DFT results

* SnSe (space group I4mm): r2SCAN+rVV10 enthalpy of formation -0.44 eV atom⁻¹; vs experiment: SnSe (Pnma): formation enthalpy -88.6 kJ/mol
* CsHg2I5 (space group R32, rhombohedral): HSE06 hybrid DFT calculated band gap Eg 2.05 eV